With PBEsol on HSE06 geometries, we obtain for the complex formed by a Ca dopant on an Y site and a Ca dopant on an Y site in bixbyite yttrium oxide (charge -1, spin 1/2, on the Y site with 6 O at a mean 2.28 Å and the Y site with 6 O at a mean 2.28 Å, about C1 symmetry, nucleus: Y with 6 O at 2.23 to 2.32 Å, 2.32 Å from the atom with the most spin) (remark: this charge is never the stable one) a N↑ − N↓ in the atom's Voronoi cell of -0.008 electrons.
Calculations on an interstitial Sn in organosilicate glass (SiCOH), CH3/Si = 1/3 (E_F at midgap) with DD-PBE0 on r2SCAN geometries (remark: not checked against measurements; the glass is a bond-switching model; a higher charge may be more stable; no lower charge was tried) yield a stable charge state q of 1 e.